Formula	System	Method	Remark	Result
bare α-Al2O3(1-102)	etch step *OH + *OH → *O + H2O(g) (H2O forming from OH and a neighbouring OH; once the site has reacted with 2 HCl), 1.22 nm² cell	rev-vdW-DF2//r²SCAN+rVV10	not checked against measurements; a better way to the gas may need less; the initial surface may have a lower form	overall reaction barrier, taken as the greatest climb from any state to a later one on the energy profile including desorption 3.70 eV
HfF4(100)	ligand transfer F* + SiHCl(CH3)2 → Cl* + SiHF(CH3)2, which hands Cl to a top Hf atom (originally bonded to 6 F), 1.52 nm^2 surface supercell	ωB97M-V//r²SCAN+rVV10	r2SCAN+rVV10 missed its lab check on barriers; a more strongly bound state lies off this path	effective barrier including desorption, defined as the largest rise from any state to a later state 0.94 eV